gas-phase protolysis MoHCp2(OH) + H2O → MoCp2(OH)2 + H2 by PW6B95-D3(BJ)//ωB97X-D3(BJ) (remark: the same calculation in ωB97M-V missed its lab check on activation energies) → activation enthalpy at 298 K (from separated reactants, singlet path) 196.7 kJ/mol
amorphous SiO2 with 4.1 OH per nm², surface O atom (bonded to Si, and to Si of the adsorbate; 0.4 Å below the adsorbate-free surface's top heavy atom) beside the adsorbed product of the step O-SiHMe(OEt)* + H2O → O-SiHMe(OH)* + EtOH (earlier: SiHMe(OEt)2 binds at O-H and loses OEt as EtOH), coverage 0.69 per nm² by r²SCAN on r²SCAN+rVV10 geometries (remark: one small patch, and a learned potential made the glass; the surface is metastable, as it has a lower form; the product may have lower forms) → Bader charge of O (ground state) -1.63 e, Bader charge of O (with the core hole, counting its charge) -0.90 e
elemental silicon-I, Pd_Si-H_i, in its lowest form at each charge by DD-r²SCAN → lowest principal value of the elastic dipole (positive if it expands the crystal) (charge 0) -7.8 eV, middle principal value of the elastic dipole (positive if it expands the crystal) (charge 0) 1.2 eV, highest principal value of the elastic dipole (positive if it expands the crystal) (charge 0) 8.5 eV
cubic gallium(III) antimonide (GaSb) (space group F-43m, cubic), interstitial Zn at the core of the 90° Shockley partial dislocation with Sb core atoms, Burgers vector 1/6⟨112⟩, line along ⟨110⟩, glide plane (111), core structure: glide set, with the double-period reconstruction, one defect per 17.3 Å of line by r2SCAN meta-GGA → distance from Zn to its nearest atom (at the core, charge -2) 2.33 Å, Löwdin charge of Zn (at the core, charge -2) 1.12 e, distance of its best site from the core's centre (charge -2) 1.6 Å, excess Voronoi volume of its best site in the clean core (charge -2) 4.3 %